gas-phase dissociative electron attachment e⁻ + Rh(MeCp)(CO)2 → Rh(CO)2 + MeCp⁻ | PBE0-D3(BJ)//ωB97X-D3(BJ) (remark: not checked against measurements) | thermochemical threshold energy at 0 K 2.10 eV
gas-phase dissociative electron attachment e⁻ + ZnCl2(NHMe2) → ZnCl(NHMe2) + Cl⁻ | PBE0-D3(BJ)//ωB97X-D3(BJ) (remark: not checked against measurements) | thermochemical threshold energy at 0 K 1.10 eV
gas-phase dissociative ionization e⁻ + TiCp2Me → TiCp2 + CH3⁺ + 2 e⁻ | r2SCAN-D4//ωB97X-D3(BJ) (remark: not checked against measurements) | thermochemical threshold energy at 0 K 12.22 eV
the gas-phase dissociative electron attachment e⁻ + BH(NEt2) → B(NEt2) + H⁻ | r2SCAN-D4//ωB97X-D3(BJ) (remark: not checked against measurements) | thermochemical threshold energy at 0 K 2.56 eV
gas-phase dissociative ionization e⁻ + HfEtCl2 → HfEtCl + Cl⁺ + 2 e⁻ | CCSD(T)//ωB97X-D3(BJ) (remark: not checked against measurements; the spin-orbit correction may lower a closed shell slightly too much) | thermochemical threshold energy at 0 K 17.95 eV
reaction HfH2F(g) + e⁻ → HfHF⁻(g) + H(g) | B2GP-PLYP-D3(BJ)//ωB97X-D3(BJ) (remark: not checked against measurements; a structure keeps a stray imaginary mode) | thermochemical threshold energy at 0 K 2.51 eV
gas-phase ion-pair formation e⁻ + InMe3(NMe3) → InMe2(NMe3)⁺ + CH3⁻ + e⁻ | B2GP-PLYP-D3(BJ)//ωB97X-D3(BJ) (remark: not checked against measurements) | thermochemical threshold energy at 0 K 7.70 eV
gas-phase electron-impact dissociative ionization GeO(OH) + e⁻ → O⁺ + Ge(OH) + 2e⁻ | CCSD(T)//ωB97X-D3(BJ) (remark: not checked against measurements) | thermochemical threshold energy at 0 K 17.63 eV
the gas-phase dissociative electron attachment e⁻ + Et2S2 → CH3CH2SSCH2CH2 + H⁻, parent molecule: diethyl disulfide | B2GP-PLYP-D3(BJ)//ωB97X-D3(BJ) (remark: not checked against measurements) | thermochemical threshold energy at 0 K 3.66 eV
the gas-phase ion-pair formation e⁻ + NHF → NF⁺ + H⁻ + e⁻ | CCSD(T)//ωB97X-D3(BJ) (remark: not checked against measurements) | thermochemical threshold energy at 0 K 14.63 eV
electron-impact cracking of Al(GeH3)Cl2 gas to Al(GeH3)Cl⁺ + Cl + 2e⁻ | PBE0-D3(BJ)//ωB97X-D3(BJ) (remark: not checked against measurements) | thermochemical threshold energy at 0 K 11.73 eV
gas-phase ion-pair formation e⁻ + SnCl3(SMe) → SnCl2(SMe)⁺ + Cl⁻ + e⁻ | B2GP-PLYP-D3(BJ)//ωB97X-D3(BJ) (remark: not checked against measurements) | thermochemical threshold energy at 0 K 7.85 eV
gas-phase ion-pair formation e⁻ + AlF3(SMe2) → AlF2(SMe2)⁺ + F⁻ + e⁻ | CCSD(T)//ωB97X-D3(BJ) (remark: not checked against measurements) | thermochemical threshold energy at 0 K 9.84 eV
electron-impact ion-pair formation from gas-phase AsOBr2 giving AsOBr⁺ and Br⁻ | r2SCAN-D4//ωB97X-D3(BJ) (remark: not checked against measurements) | thermochemical threshold energy at 0 K 8.10 eV
gas-phase dissociative ionization e⁻ + BMe(NH3) → BMe⁺ + NH3 + 2 e⁻ | r2SCAN-D4//ωB97X-D3(BJ) (remark: not checked against measurements) | thermochemical threshold energy at 0 K 8.84 eV
dissociative electron attachment to gas-phase PHCl2 yielding Cl⁻ and PHCl | CCSD(T)//ωB97X-D3(BJ) (remark: not checked against measurements) | thermochemical threshold energy at 0 K -0.25 eV